DFT results

According to r²SCAN+rVV10//rev-vdW-DF2, the reaction Ru(acac)2(CO)2* → Ru(acac)(CO)2* + acac* on Ru(10-15) precovered with 5.9 Al per nm² (1.69 nm² cell, acac: acetylacetonate) (remark: the same calculation in rev-vdW-DF2 missed its lab check on clean surfaces' barriers; the barrier may be too high, as the path starts above the reactants' lowest state; an earlier saddle may be higher) has an activation barrier from the adsorbed reactant of 0.56 eV and an energy of the transition state relative to the gas-phase reactant of -4.52 eV.